{"compound": "gaseous GaHEt2", "system": "name: diethylhydridogallium", "method": "ωB97X-D3(BJ)", "q_Hirshfeld(Ga) [e]": 0.46, "Hirshfeld charge q of the H atom bonded only to the central Ga [e]": -0.15, "Hirshfeld charge on each ethyl group [e]": -0.15}